{"formula": "Ba2Zn2GeSn", "sg": "P-6m2", "xc": "PBEsol", "energy of formation [eV/atom]": -0.51}
{"formula": "InGa3P3Sb", "sg": "Pm", "xc": "r2SCAN+rVV10", "remark": "doubtful: it includes the strain energy of another functional's geometry", "energy of formation [eV/atom]": -0.31}
{"formula": "BeOsPb", "sg": "I4mm", "xc": "PET-OMat-S (machine-learned potential)", "energy of formation [eV/atom]": 0.37}
{"formula": "AuTi3N", "sg": "Pm-3m", "xc": "LDA", "energy of formation [eV/atom]": -1.24}
{"formula": "ScAu2Zn", "sg": "Fm-3m", "xc": "optB88-vdW", "energy of formation [eV/atom]": -0.67}
{"formula": "YKTe2", "sg": "P-3m1", "xc": "AM05", "energy of formation [eV/atom]": -1.37}
{"formula": "bismuth selenochloride (BiSeCl)", "sg": "Pmmn", "xc": "SevenNet-l3i5+D3(BJ) (machine-learned potential)", "energy of formation [eV/atom]": -0.70}
{"formula": "GaNaGe", "sg": "P63/mmc", "xc": "SevenNet-0+D3(BJ) (machine-learned potential)", "remark": "doubtful: it relaxed to a cell whose proportions differ from the given one's by over 8%", "energy of formation [eV/atom]": -0.16}
{"formula": "GaAlIn2N3Sb", "sg": "Cm", "xc": "r2SCAN", "energy of formation [eV/atom]": -0.17}
{"formula": "Nb2TiBaO8", "sg": "P-3m1", "xc": "r2SCAN", "energy of formation [eV/atom]": -3.05}
{"formula": "Zr3HfCN3", "sg": "Pmm2", "xc": "PET-OMat-S (machine-learned potential)", "energy of formation [eV/atom]": -1.63}
{"formula": "NbW3Ru2C3", "sg": "P3m1", "xc": "PET-MAD-S 1.6 (machine-learned potential)", "energy of formation [eV/atom]": 0.08}
{"formula": "Ge3Sn5", "sg": "R3m", "xc": "PBEsol", "energy of formation [eV/atom]": 0.08}
{"formula": "CaScS2", "sg": "P4/mmm", "xc": "PBEsol", "energy of formation [eV/atom]": -2.04}
{"formula": "LiK2Cs3Sb2", "sg": "R-3m", "xc": "r2SCAN", "energy of formation [eV/atom]": -0.60}
{"formula": "AlIn2La", "sg": "P4/mmm", "xc": "vdW-DF2", "energy of formation [eV/atom]": -0.34}
{"formula": "GeSn3Te3Se", "sg": "Amm2", "xc": "WC", "remark": "doubtful: it includes the strain energy of another functional's geometry", "energy of formation [eV/atom]": -0.25}
{"formula": "GaTi4SiC2", "sg": "P-6m2", "xc": "rSCAN", "remark": "doubtful: it includes the strain energy of another functional's geometry", "energy of formation [eV/atom]": -0.89}
{"formula": "ZnRhLaGe2", "sg": "I-4m2", "xc": "r2SCAN", "energy of formation [eV/atom]": -0.73}
{"formula": "KNa4Cl5", "sg": "R-3m", "xc": "r2SCAN+SOC", "energy of formation [eV/atom]": -2.11}
{"formula": "GaNb10Ge", "sg": "C2/m", "xc": "PET-MAD-S 1.6 (machine-learned potential)", "energy of formation [eV/atom]": -0.16}
{"formula": "VSbO5", "sg": "P4/nmm", "xc": "r2SCAN+D3(BJ)", "energy of formation [eV/atom]": -1.77}
{"formula": "Ba4ClF7", "sg": "Pm", "xc": "PBEsol", "energy of formation [eV/atom]": -3.66}
{"formula": "Zn2Al3InO8", "sg": "R-3m", "xc": "PBEsol", "energy of formation [eV/atom]": -2.37}